[r2SCAN] monoclinic Ba3InGa3 (space group C2/m, No. 12): formation energy = -0.50 eV/atom
[r2SCAN] tetragonal Rh4AgGa5 (space group P4/mmm, No. 123): mean Bader charge (Rh) = -0.66 e, mean Bader charge (Ag) = -0.21 e, mean Bader charge (Ga) = 0.57 e